Calculated properties

Formula & Symmetry & System & Theory & Remark & Magnetic moment per atom [Bohr magnetons per atom] & experiment \\
\hline
C38-type manganese aluminum germanide & - & biaxially strained by -1% in the (110) plane & DFT (PBEsol) & - & 0.58 & unstrained MnAlGe (Cu2Sb type, P4/nmm): saturation moment per atom = 0.567 μB (spontaneous moment) \\
CaMnF6 & R-3 & - & PBEsol+SOC & - & 0.37 & - \\
MnRu2Sb & Fm-3m & - & PBEsol+SOC & - & 1.01 & - \\
Pt3Ni2Au & P4/mmm & under 5 GPa pressure & AM05 & - & 0.35 & - \\
L21 MnCo2Ge & - & under 10 GPa pressure & HISS & - & 1.42 & MnCo2Ge (L21, Fm-3m) at ambient pressure: saturation moment per atom = 1.28 μB (spontaneous magnetisation at 4.2 or 5 K) \\
CoMoN2 & P63/mmc & - & AM05 & - & 0.72 & - \\
TiPdTe4 & P-3m1 & with the lattice vectors of PtPdTe4 & rSCAN & - & 0.07 & - \\
NiPtF6 & R-3 & - & PBEsol+SOC & - & 0.25 & saturation moment per atom = 0.136 μB (LiSbF6 type, 4.2 K, magnetization vs 1/H) \\
VCl2 (vanadium(II) chloride) & C2/m & - & PBEsol+SOC & - & 0.00 & - \\
Zr5Cr & Cmmm & - & AM05 & - & 0.26 & - \\
Sc3VO4Cl4 & Fmm2 & - & r2SCAN+SOC & - & 0.17 & - \\
CoAl4 & R-3m & - & r2SCAN meta-GGA & - & 0.18 & - \\
GdSiO & C2/m & uniaxially strained by -2% along [11-20] & HSE06 hybrid DFT & - & 0.00 & - \\
Co2NiAl & P4/mmm & uniaxially strained by -2% along [110] & DFT (PBEsol) & - & 0.69 & - \\
CoNi3Fe2 & P2/m & - & HSE06 hybrid DFT & doubtful: the cell isn't fully relaxed & 1.77 & - \\
MnGa4 & Im-3m & biaxially strained by +2% in the (001) plane & r2SCAN+SOC & - & 0.00 & - \\